Calculations on La on Zr's site in ZrO2 in P42/nmc with DD-RSH-CAM (remark: this charge state isn't settled) yield a nearest-neighbour La–O distance, charge state +1 of 2.30 Å, an off-centre displacement of the La atom at charge +1 of 0.06 Å, a nearest-neighbour La–O distance, charge state -1 of 2.33 Å and an off-centre displacement of the La atom at charge -1 of 0.00 Å.